First-principles data

Within DFT (r2SCAN), a silicon dopant on a cobalt site (next to 3 B) in Cr23C6-type Co23B6 (1 of 23 replaced) is found to have a substitution energy E_sub of 0.02 eV.
A hafnium dopant on a scandium site (site 1 of 2) in Sc2YN3 (Pmmn, orthorhombic) (1 of 8 replaced) was studied in DFT-LDA (remark: doubtful: it includes the strain energy of another functional's geometry), where its substitution energy E_sub equals -0.77 eV.
A lead dopant on an aluminum site in Al2CuIr (Fm-3m, cubic) (1 of 16 replaced) was studied in r2SCAN+SOC (remark: doubtful), where its substitution energy E_sub equals 3.54 eV.
Within r2SCAN+D3(BJ)-ATM, a sulfur dopant on a phosphorus site in In3P2O8 (I-43d, cubic) (1 of 8 replaced) is found to have a substitution energy E_sub of 6.03 eV.
Au substituting for Zn in CaPtZnAl2 (I4mm) (1 in 9) was studied in r2SCAN+SOC (remark: doubtful: it includes the strain energy of another functional's geometry), where its substitution energy E_sub equals -1.00 eV.
A chlorine dopant on an oxygen site (next to 3 Lu) in ScLuY2O6 (P-6m2, hexagonal) (1 of 18 replaced) was studied in DFT (PBEsol), where its substitution energy E_sub equals 5.67 eV.
Within rVV10, an arsenic dopant on a sulfur site (3-fold site) in stibnite Sb2S3 (Pnma, orthorhombic) (1 of 24 replaced) is found to have a substitution energy E_sub of 1.72 eV.
A gold dopant on a platinum site (site 2 of 2) in Al8CuPt3 (C2/m, monoclinic) (1 of 9 replaced) was studied in vdW-DF (remark: doubtful: it includes the strain energy of another functional's geometry), where its substitution energy E_sub equals 1.45 eV.
An arsenic dopant on a selenium site (next to 3 Zr) in ZrHf2Se2Te4 (P3m1, trigonal) (1 of 8 replaced) was studied in PET-OMat-S (machine-learned potential) (remark: doubtful: it includes the strain energy of another functional's geometry), where its substitution energy E_sub equals 1.52 eV.
Within DFT (r2SCAN), a lead dopant on a sodium site in Na2RbCsSe2 (P4mm, tetragonal) (1 of 8 replaced) is found to have a substitution energy E_sub of 2.63 eV.
Within r2SCAN+D3(BJ), an antimony dopant on a selenium site (next to 3 Mo) in MoWS2Se2 (P3m1, trigonal) (1 of 8 replaced) is found to have a substitution energy E_sub of 2.12 eV.
Within BEEF-vdW, a gold dopant on a titanium site in delta′-Ti2N (I4_1/amd, tetragonal) (1 of 20 replaced) (remark: doubtful: it includes the strain energy of another functional's geometry) is found to have a substitution energy E_sub of 3.35 eV.